Co<sub>3</sub>Al<sub>4</sub> (010) surface (Cm), thickness t = 4.1 Å; PET-OMat-S (machine-learned potential); surface energy: 1.97 J/m²
TaIrSi<sub>2</sub> (110) surface (Pmn2<sub>1</sub>), thickness t = 10.0 Å; PET-MAD-S 1.6 (machine-learned potential); surface energy: 1.27 J/m²
GaInO<sub>3</sub> (0001) surface (R-3), thickness t = 14.1 Å; GGA-PBEsol; surface energy: 1.18 J/m²
A7 elemental antimony (11-20) surface, thickness t = 17.5 Å; GGA-PBE; surface energy: 0.45 J/m²
MnP-type IrSi (Pnma), (001) surface, 12.5 Å film; GGA-PBE (remark: doubtful: it includes the strain energy of another functional's geometry); surface energy: 2.21 J/m²
Sr<sub>2</sub>HfZrN<sub>4</sub> (010) surface (C2/m), thickness t = 5.0 Å; PET-OMAD-S (machine-learned potential); surface energy: 1.91 J/m²
HfZrN<sub>2</sub> (11-20) surface (P-6m2), thickness t = 6.3 Å; PET-OMat-S (machine-learned potential); surface energy: 1.89 J/m²
indium monobromide (InBr) (Cmcm), (010)-oriented surface, thickness t = 18.1 Å; GGA-PBEsol; surface energy: 0.12 J/m²